- cubic Mg15S16Zn in Im-3m: r2SCAN meta-GGA B_0 81 GPa